DFT results

Compound, Functional, Result
"Ge/Hg0.375Zn0.625S0.9375Te0.0625 heterojunction, strained to AlAs (110)", HSE06 with spin–orbit coupling, E_v(first layer) - E_v(second layer) 1.313 eV; calculated band gap E_g of the first layer 0.670 eV; calculated band gap E_g of the second layer 1.575 eV
BeS(110)/Bi2O2Se(103) heterostructure, r²SCAN+rVV10 with HSE06 band edges, E_v(film) - E_v(substrate) -0.41 eV